DFT results

We ran PBEsol on L12 trinickel aluminide (+0.8% equibiaxial strain in (001)) (remark: without LO-TO splitting) and found that its highest phonon wavenumber at q = 0 (without LO–TO splitting) is 342 cm^-1.
We ran r²SCAN on Ti2WNbRu4 (P4/mmm) and found that its enthalpy of formation is -0.4 eV/atom.